Calculated properties

Crystal & System & Method & Remark & Thermochemical reaction threshold ΔE(0 K) [eV] \\
\hline
gas-phase ion-pair formation e⁻ + SnMe(OMe) → SnMe⁺ + OCH3⁻ + e⁻ & - & ωB97M-V//ωB97X-D3(BJ) & not checked against measurements & 8.57 \\
gas-phase dissociative ionization e⁻ + AcOnBu → CH3C(O)OCH2 + nPr⁺ (rearranged) + 2 e⁻ & parent molecule: butyl acetate & PBE0-D3(BJ)//ωB97X-D3(BJ) & a structure keeps a stray imaginary mode & 10.79 \\
gas-phase dissociative ionization e⁻ + BHMe2 → BHMe⁺ + CH3 + 2 e⁻ & - & r2SCAN-D4//ωB97X-D3(BJ) & not checked against measurements & 11.27 \\
gas-phase dissociative ionization e⁻ + PhNO2 → Ph + NO2⁺ + 2 e⁻ & parent molecule: nitrobenzene & PBE0-D3(BJ)//ωB97X-D3(BJ) & - & 12.72 \\
ion-pair production in the gas phase (e + WFCl$_{4}$ → WCl$_{4}$⁺ + F⁻ + e) & - & PBE0-D3(BJ)//ωB97X-D3(BJ) & not checked against measurements & 9.10 \\
ion-pair production in the gas phase (e + OCH$_{3}$ → HCHO⁺ + H⁻ + e) & parent molecule: methoxy radical & B2GP-PLYP-D3(BJ)//ωB97X-D3(BJ) & not checked against measurements & 11.18 \\
the gas-phase dissociative electron attachment e⁻ + MgCl(NH2) → MgCl⁻ + NH2 & - & B2GP-PLYP-D3(BJ)//ωB97X-D3(BJ) & not checked against measurements & 2.00 \\
GeHCl + Cl⁺ + 2e⁻ channel in the electron ionization of gas-phase GeHCl$_{2}$ & - & r2SCAN-D4//ωB97X-D3(BJ) & not checked against measurements & 15.83 \\
ZrH⁻ + Cl dissociation channel of electron attachment to an isolated ZrHCl molecule & - & B2GP-PLYP-D3(BJ)//ωB97X-D3(BJ) & not checked against measurements; spin-contaminated & 4.62 \\
ion-pair production in the gas phase (e + BH$_{2}$(CO) → BH(CO)⁺ + H⁻ + e) & - & ωB97M-V//ωB97X-D3(BJ) & not checked against measurements & 12.26 \\
the gas-phase dissociative electron attachment e⁻ + Si(OMe)4 → Si(OMe)3 + OCH3⁻ & - & r2SCAN-D4//ωB97X-D3(BJ) & not checked against measurements & 3.57 \\
gas-phase dissociative ionization e⁻ + GaCl(NMe2)2 → GaCl(NMe2)⁺ + NMe2 + 2 e⁻ & - & ωB97M-V//ωB97X-D3(BJ) & not checked against measurements & 10.31 \\